Crystal & Space group & Case & Theory & Remark & Result \\
\hline
zinc-blende boron nitride & - & O at the N position adjacent to a N-site vacancy (O_N–V_N), charge 0, atom: O with 3 B at 1.52 to 1.53 Å, part of the defect & r2SCAN ΔSCF & such values missed their lab check & O 1s core-level shift with respect to O_N in the +1 charge state -1.64 eV; initial-state contribution to the O 1s core-level shift relative to substitutional O on the N site in charge state +1 -2.09 eV; O 1s XPS shift due to final-state effects (referenced to oxygen substituting for nitrogen in the +1 charge state) 0.45 eV \\
a 6-atom Ru cluster on bare WC(0001), ending in W & - & lowest form found, unreacted with the surface & r2SCAN+rVV10 & this method missed its lab check; a larger cell may hold a lower, longer shape & E_frag (4 + 2 atoms, fragments adsorbed) 1.64 eV \\
Si₂Cl₆ on Si(100)(2×1) with a single NH₂ and a single H on each dimer, the NH₂ groups aligned on one side of the row & - & molecularly adsorbed at 0.85 per nm² & r2SCAN+rVV10 & - & E_def,surf 0.48 eV; adsorbate strain energy (distortion/interaction analysis) 1.43 eV; ΔE_int of the deformed adsorbate and slab -2.55 eV; nonlocal correlation contribution to the adsorption energy (dispersion) -0.48 eV \\
rearranged SiH₃O⁺ → SiH₃ + O⁺ (gas phase) & - & parent molecule: siloxy radical & ωB97M-V//ωB97X-D3(BJ) & not checked against measurements; unsure, as CCSD(T) disagrees & ΔE_diss(0 K) 12.31 eV \\
amorphous Al₂O₃ with 7.2 × 10¹⁴ F atoms/cm² & - & reaction F* + HfCl4 → Cl* + HfFCl3, 1.11 nm² surface unit cell & ωB97M-V//r2SCAN+rVV10 & not checked against measurements; one patch of a glass that a learned potential made; other bonds change too; the slab has a lower form & reaction energy with the products still adsorbed, referenced to the separated reactants -1.70 eV; reaction energy including product desorption, relative to the separated reactants -0.03 eV; desorption energy E_des of the gas-phase product 1.67 eV \\
amorphous InZnO_x (In/Zn = 1/3) & - & In atom (bonded to 5 O; 3.63 Å from the defect) at interstitial H (charge -1; as a hydroxyl; nearest metals Zn at 2.0 Å, Zn at 2.2 Å, Zn at 2.6 Å, In at 2.6 Å and Zn at 2.7 Å) & r2SCAN & not checked against measurements; a learned potential made the glass; it may ionize in a larger cell; metals trap two of the electrons, and in HSE06 such forms are almost never as stable as charge +1; without the cell's charged background, about 0.2 eV higher per unit of positive charge; with the core hole its sign may differ & initial-state In 1s core-level binding energy shift relative to the In average in the defect-free film -0.04 eV; initial-state In 1s core-level binding energy shift relative to the same atom in the defect-free structure -0.14 eV \\
decomposition of adsorbed BOC(CF₃)(CHC(CF₃)(O)) to adsorbed hexafluoroacetylacetonate and an adsorbed boron atom on Ir(111) & - & hfac: hexafluoroacetylacetonate & r2SCAN+rVV10//rev-vdW-DF2 & not checked against measurements & reaction energy with each species adsorbed separately 0.84 eV \\
(101)-oriented α-cristobalite SiO₂ with 4.9 single surface silanol groups per square nanometer & - & etch step (*O)3Si(NH2) + H2O(g) → (*O)3Si(OH) + NH3(g) (H2O replacing NH2), 1.63 nm² supercell & r2SCAN+rVV10 & - & outward surface dipole change per cell from before to after the step, with any gas-phase product removed -0.05 e Å \\
shorted capacitor of polar (Pca21) Hf0.5Zr0.5O2 (001) on Ti-ended TiN(111) and under W(110) & - & 8 cation planes thick, ordered alloy, rock-salt TiN and bcc W strained to fit the film, abrupt single-domain model, polarization counted from cubic fluorite, polarized away from the top interface & RPBE on r2SCAN+rVV10 geometries & not checked against measurements; the film became distorted at an interface & normal component of the electric field within the film (negative if directed against the polarisation) -4.4 MV/cm \\
InGaZnO₄ in the amorphous state & - & O atom (bonded to 2 In, 1 Ga and 1 Zn; 3.99 Å from the defect) at an O vacancy (charge 0; the missing O was bonded to 1 In, 1 Ga and 2 Zn; nearest metals Ga at 1.5 Å, Zn at 1.7 Å, In at 2.3 Å, Zn at 2.6 Å and Zn at 3.3 Å) & r2SCAN & such values missed their lab check; a learned potential made the glass & ¹⁷O quadrupolar coupling constant C_Q -2.54 MHz; η (EFG) 0.88 \\
amorphous Si3N4 with 4.3 NH2 and 4.3 NH per nm² & - & reaction N-H* + MoCl5 → N-MoCl4* + HCl at a full inhibitor layer of pinacolborane (bound by HBpin + H* → BC6H12O2* + H2; 1.7 per nm²), 1.16 nm² cell & HSE06-D3(BJ)//r2SCAN+rVV10 & not checked against measurements; its edge-sharing tetrahedra may be unusually reactive; one patch of a glass that a learned potential made; other bonds change too; the slab has a lower form & reaction energy with the products still adsorbed, referenced to the separated reactants -1.23 eV; reaction energy including product desorption, relative to the separated reactants -0.60 eV \\
Ga₂O₃ in the amorphous state & - & Ga atom (neighbours O at 1.83, 1.85, 1.92 and 1.97 Å; nearest metal Ga at 2.85 Å; 4.82 Å from the defect) at an O vacancy holding one H (charge 0; as H on metal; the missing O was bonded to 3 Ga; nearest metals Ga at 1.9 Å, Ga at 2.0 Å, Ga at 2.4 Å, Ga at 3.4 Å and Ga at 3.6 Å) & HSE06 on r2SCAN geometries & a learned potential made the glass; it may ionize in a larger cell; this form is never the stable one in HSE06 & site-projected s spin magnetisation (PAW sphere) 0.018 electrons; p-orbital spin population in the atom's PAW sphere 0.007 electrons; on-site d spin population (PAW sphere) 0.001 electrons \\
Mo(110), with half a layer of O in threefold hollows (2×1) & - & band of the antisymmetric Mo-O stretch of O bonded to three Mo (the lower in wavenumber of 2 such; 8 modes per cell), 1.1 nm² cell & r2SCAN+rVV10 & not checked against measurements & infrared intensity I⊥ (per cell, field perpendicular to the surface plane) 3.1 km/mol \\
HfO2 & Pca21 & Ta on Hf's site, net spin 0 μB at charge -3 and 1 μB at charge -4 & HISS & such values missed their lab check & vertical photoionisation energy for electron release from charge state -4 2.03 eV; Eem for hole capture at q = -4 (vertical, if radiative) 4.94 eV \\
splitting of Rh(PF₃)₃* into Rh(PF₃)₂* + PF₃* on the mixed aluminum/rhodium-terminated RhAl(110) surface & - & - & rev-vdW-DF2 & - & d(Rh–P) at the transition state for the bond being cleaved 2.35 angstrom; TS imaginary mode frequency with a frozen slab (absolute value) 38 cm^-1; net Bader charge of the adsorbate at the transition state -0.76 e; ZPE correction to the forward barrier -0.02 eV \\
bare Cu(111) surface & - & I atom (bonded to Hf, and to 3 Cu of the surface; one of 2 alike) of intact adsorbed HfI4, 1.14 nm⁻² coverage & PBEsol ΔSCF on r2SCAN+rVV10 geometries & not checked against measurements & I 3d5/2 XPS chemical shift referenced to I bonded to Hf in the free HfI₄ molecule after addition of the adsorbate-free surface's work function -1.53 eV \\
Al₂NiSc & Cmcm & - & LAK & not checked against measurements & Sharvin conductance per unit area through the (111) plane 0.521 ×10¹⁵ S/m²; orientation-averaged ballistic conductance per unit area 0.471 ×10¹⁵ S/m² \\
the aqueous cleavage of the Ge-O bond of Ge(OH)2F-OGe(OH)3 (a cluster model of GeO2) by F⁻ & - & 3 further explicit waters, etchant at 1 mol/L, associative path & PBE0-D3(BJ)/SMD//B3LYP-D4 & this method missed its lab check & Gibbs free energy barrier at 25 °C (largest rise from the reactants or any preceding minimum) 53.7 kJ/mol; log10 of the pseudo-first-order Eyring rate constant per bond in s⁻¹ at 25 °C and 1 mol/L etchant 3.4 \\
a regular O atom near the interface of amorphous Al2O3 on β-Ga2O3(-201) & - & 5.0 Å into the amorphous Al2O3 from interface 1, total charge +1, reaction: O-H → H on another O, sought towards the channel's middle & r2SCAN & one path at one site in one model; the products have a lower arrangement; not checked against measurements & energy of the transition state relative to the final state 0.60 eV; reaction energy 0.42 eV \\
ditantalum carbide & P3̄m1 & Mo interstitial (Moᵢ) & r2SCAN & - & Bader charge on Mo -1.17 e; μ(Mo) 0.0 Bohr magnetons; defect relaxation volume 22.7 Å³; nearest Mo–C separation 2.41 angstrom; nearest Mo–Ta separation 2.42 angstrom \\
an extra Sb atom in fluorosilicate glass (SiOF) with 7% F & - & charge +2, Fermi level at mid-gap, mean over cells' lowest sites & r2SCAN+rVV10 on r2SCAN geometries & not checked against measurements; the glass is a bond-switching model & formation energy with μ_Sb = E(bulk Sb) 4.81 eV; E_sol vs. isolated Sb atom 2.02 eV \\
hexagonal gallium mononitride & - & F interstitial (Fᵢ), charge 0, spin 1/2, about Cs symmetry, nucleus: Ga with 4 N at 1.95 Å, 1.95 Å from the atom with the most spin, mean of 2 alike & DD-PBE0 on HSE06 geometries & this charge is never the stable one; the isotropic part lacks core polarization & gallium-69 contact hyperfine constant -66.4 MHz; b(⁶⁹Ga) (axial hf term, A∥ = a + 2b) -1.52 MHz \\
CCH₂OH/Co(0001) adsorption system & - & - & RPBE//rev-vdW-DF2 & the same calculation in rev-vdW-DF2 missed its lab check & ΔEf (vs. CH₄(g), H₂O(g), H₂(g)) 3.23 eV \\
P–Zn pair (neutral atoms, isolated) & - & b = 0 trajectory on the lowest electronic state found, as a function of relative translational energy & scalar-relativistic MP2 & not checked against measurements & distance of closest approach at 1000 eV 0.4775 angstrom; distance of closest approach at 3000 eV 0.319 angstrom \\
gaseous Cu(NMe2)2⁺ & - & singlet, cation of: bis(dimethylamido)copper & PBE0-D3(BJ)//ωB97X-D3(BJ) & a ground state's spin is unsure & relative electronic energy of the triplet (singlet = 0) 0.05 eV \\
an O vacancy with added 2 H near the interface of amorphous SiO2 on amorphous InGaZnO4 (model 2) & - & 1.7 Å into the amorphous SiO2 from interface 1 & HSE06 & one site in one model; the passivant doesn't stay bonded at the defect; its depth differs with its charge & net spin moment of the cell at charge +3 1 Bohr magnetons; largest atomic Hirshfeld spin population, on Si, charge state +3 0.35 Bohr magnetons \\
gaseous RuO3 & - & name: ruthenium trioxide & binary-encounter-Bethe (BEB) theory on Hartree-Fock orbitals with an ωB97M-V threshold & not checked against measurements; Hartree-Fock's electronic state may differ from DFT's & maximum total electron ionization cross section σ_max 7.37 Å²; energy of the electron-impact ionisation cross-section maximum 103 eV \\
Sc–Pt pair (neutral atoms, isolated) & - & lowest-energy state found, classical scattering from the repulsive branch, as a function of c.m. collision energy & scalar-relativistic PBE0 & not checked against measurements & σMT(E = 100 eV) 4.12 Å²; σMT(E = 300 eV) 2.69 Å²; σMT(E = 1000 eV) 1.53 Å²; σMT(E = 3000 eV) 0.818 Å² \\
the aqueous cleavage of the Ge-Si bond of Ge(SiH3)(OH)2-SiH3 (a cluster model of SiGe) by HO2⁻ (keeping its O-O bond) & - & 3 further explicit waters, etchant at 1 mol/L, associative path & ωB97M-V/C-PCM//B3LYP-D4 & this method missed its lab check; no saddle was found, so a constrained structure stands in for it & G_rel of the 1st TS (forming Ge–O bond, 25 °C, zero at separated reactants) 25.3 kJ/mol \\
gas-phase ion-pair formation e⁻ + GeMe(OH)3 → Ge(OH)3⁻ + CH3⁺ + e⁻ & - & - & B2GP-PLYP-D3(BJ)//ωB97X-D3(BJ) & not checked against measurements & thermochemical onset at 0 K 10.77 eV \\
CdI2-type cobalt(IV) oxide & - & - & rev-vdW-DF2 & not checked against measurements; has imaginary modes; open d shells are described poorly without a U & harmonic formation enthalpy at 298 K relative to solid Co and gaseous O₂ at 1 bar -0.981 eV atom⁻¹ \\
zinc-blende SiGe & - & interstitial Ge (Geᵢ), alloy with ordered site occupancies, energetically preferred defect structure taken separately for each charge & DD-r2SCAN & the same atoms are lower as another defect; not checked against measurements & lowest principal elastic dipole moment at charge 0 (positive sign: defect expands the lattice) 5.3 eV; middle principal value of the elastic dipole tensor Pij at q = 0 (positive = expands the crystal) 7.6 eV; largest principal value of the elastic dipole tensor in charge state 0 (positive for lattice expansion) 16.1 eV \\